DFT results

## CuNi$_{2}$Pt$_{12}$ (No. 87)
DFT (PBEsol) results
density of states N(E) averaged over approximately E$_{F}$ ± 0.4 eV: 1.429 states/eV per atom
electron spin polarization in an energy window around E$_{F}$: -8.96 %
maximum atom-resolved spin moment: 0.399 μB

## Ta$_{4}$W (No. 87)
r2SCAN meta-GGA results
volume: 17.6 Å^3/atom